## Na6CdGe2 in C2/m, (010) surface, film 10.4 angstroms in thickness
HSE12s results
density of states N(E) averaged over approximately EF ± 0.2 eV: 0.201 states/eV per atom

## Pd4CuIn in C2/m, (010) surface, film 7.6 angstroms in thickness
r2SCAN meta-GGA results
remark: doubtful
density of states N(E) averaged over approximately EF ± 0.2 eV: 0.533 states/eV per atom

## MnFe3Co, (010) film, about 8 Å thick (on the ordered crystal's own axes), with Pd for the outermost Mn
HISS results
density of states N(E) averaged over approximately EF ± 0.2 eV: 0.306 states/eV per atom
DOS spin polarization near EF: -26.30 %
maximum local spin moment: 3.757 Bohr magnetons

## La2Co2Ge2N in C2/m
DFT (PBEsol) results
density of states N(E) averaged over approximately EF ± 0.2 eV: 0.836 states/eV per atom
Hill shear modulus: 49.46 GPa
Young's modulus E in the Hill approximation: 128.0 GPa
VRH Poisson's ratio: 0.294
aggregate compressional wave velocity VP: 4.725 km s⁻¹
transverse wave speed cT in a polycrystalline solid: 2.553 km s⁻¹

## Mg2Ga in P-62m
v2-sregTM results
density of states N(E) averaged over approximately EF ± 0.2 eV: 0.318 states/eV per atom

## MoGeO2 in R-3m, (11-20) surface, 5.6 Å film
vdW-DF2 results
density of states N(E) averaged over approximately EF ± 0.2 eV: 0.302 states/eV per atom

## NbW3Mo2 in Imma, (110) surface, film 6.1 angstroms in thickness
rev-vdW-DF2 results
density of states N(E) averaged over approximately EF ± 0.2 eV: 1.098 states/eV per atom

## RuNiGeSi in P21, (001) surface, film 13.9 angstroms in thickness
DFT (PBEsol) results
density of states N(E) averaged over approximately EF ± 0.2 eV: 0.373 states/eV per atom

## MgIrAgIn in F-43m, (110) surface, 6.8 Å film
r2SCAN meta-GGA results
remark: doubtful
density of states N(E) averaged over approximately EF ± 0.2 eV: 0.459 states/eV per atom

## TaWS3Te in Cm
HSE06+D3(BJ) results
density of states N(E) averaged over approximately EF ± 0.2 eV: 0.379 states/eV per atom

## Zr3NbTe8 in R-3m, two-dimensional (2D) nanosheet, 1L
r2SCAN+D3(BJ) results
remark: doubtful
density of states N(E) averaged over approximately EF ± 0.2 eV: 0.237 states/eV per atom

## TiWP2 in P-3m1
TM results
density of states N(E) averaged over approximately EF ± 0.2 eV: 0.428 states/eV per atom
avg. Fermi velocity vF: 3.310 10⁵ m/s